First-principles data

Calculations on the (11-20) surface of MgZnO2 (magnesium zinc oxide) (space group P3m1, No. 156) (6.5 Å thick film) with GGA-PBEsol yield a surface energy per unit area of 1.22 J/m^2.